Q: What does r²SCAN give for Ni$_{2}$Si on Si(001)?
A: The interfacial energy is 1.13 J m⁻².

Q: What does r²SCAN give for PdSi on InGaP2(001)?
A: The interfacial energy is 0.746 J m⁻².

Task: estimate the r²SCAN result for Na on CdSe(000$\bar{1}$).
Answer: interfacial energy -2.70 J m⁻²

Q: What does r²SCAN give for Sb on Ge(110)?
A: The interfacial energy is 0.443 J m⁻².

Task: estimate the r²SCAN result for C$_{49}$-TiSi$_{2}$ on InGaAs$_{2}$(001).
Answer: interfacial energy 0.437 J m⁻²

Q: What does r²SCAN give for Ir$_{2}$Si on SiGe(001)?
A: The interfacial energy is 0.0915 J m⁻².

Q: What does r²SCAN give for WGe$_{2}$ on CdSe(10$\bar{1}$0)?
A: The interfacial energy is 1.15 J m⁻².

Task: estimate the r²SCAN result for α-FeSi$_{2}$ on SiGe(110).
Answer: interfacial energy 1.70 J m⁻²